First-principles data

Q: What does r²SCAN+rVV10 give for bismuth tantalate (C2/c, #15)?
A: The magnetic moment is 0.0 μ_B/atom.

Q: What does r2SCAN give for Na2 S4 Sn1 Sr1 (Fmm2, #42)?
A: The magnetic moment is 0.0 μ_B/atom.

Task: estimate the r²SCAN+rVV10 result for Ag1 Cu1 Lu2 Te4 (Cm, #8).
Answer: magnetic moment 0.0 μ_B/atom

Task: estimate the HSE06+D3 result for sodium zinc antimonide (Pnma, #62).
Answer: magnetic moment 0.0 μ_B/atom

Task: estimate the r2SCAN result for P2 S4 Se2 Ti1 (Fdd2, #43).
Answer: magnetic moment 0.0 μ_B/atom

Task: estimate the r2SCAN result for Al2 Au2 Th1 (P4/nmm, #129).
Answer: magnetic moment 0.0 μ_B/atom

Q: What does r2SCAN give for Ca1 Sn1 Tl2 (P4/mmm, #123)?
A: The magnetic moment is 0.0 μ_B/atom.

Q: What does r2SCAN give for Ga6 O9 Pt1 Si2 (Fm-3m, #225)?
A: The magnetic moment is 0.0 μ_B/atom.

Task: estimate the r²SCAN+rVV10 result for Cl3 La3 Si1 (Pm-3m, #221).
Answer: magnetic moment 0.0 μ_B/atom

Q: What does r²SCAN+D4 give for As1 Br1 O1 (P2_1, #4)?
A: The magnetic moment is 0.0 μ_B/atom.

Q: What does r²SCAN+rVV10 give for CsNbOF4 (P4)?
A: The magnetic moment is 0.0 μ_B/atom.

Task: estimate the r²SCAN+rVV10 result for Cs2 Ge1 S1 Te2 (P-1, #2).
Answer: magnetic moment 0.0 μ_B/atom